crystal; space group; system; method; calculated bandgap energy [eV]
AlLaPbS4; P21/m; in the BaLaAlS4 lattice; TM; 2.31